r2SCAN+D3(BJ)-ATM run on tetragonal MgZnSn2As4 (I-4, #82), +1% biaxial strain in the (100) plane finished: strain energy E_s = 1.279 meV atom⁻¹, mean in-plane stress σ_∥ (positive = tensile) = 0.777 GPa
HSE06 run on cubic Lu4Pd3PtBi4 (P-43m, #215) (remark: without LO-TO splitting) finished: ω_max(Γ) = 148 cm⁻¹
PBEsol run on L21 Fe2GaV, -2.25% biaxial strain in the (001) plane (remark: without LO-TO splitting) finished: ω_max(Γ) = 327 cm⁻¹
PET-MAD-S 1.6 (machine-learned potential) run on Cu3Au-type Pt3Cd (remark: without LO-TO splitting) finished: ω_max(Γ) = 185 cm⁻¹